| compound | case | functional | remark | relative energy of the initial configuration (zero: neutral passivated defect alone + gaseous HF) [eV] |
|---|---|---|---|---|
| a Ga dangling bond (backed by three N) near the interface of SiO2 on the polar faces of GaN | 0.7 Å into the GaN from interface 1, the Ga face, (0001), of GaN against SiO2, total charge 0, reaction: among the atoms of Ga-H + HF, a step that breaks Ga-O and F-H and forms Ga-F and H-H | HSE | one path at one site in one model; the H2 is bound to the site; an end point may not be fully relaxed; not checked against measurements | -0.02 |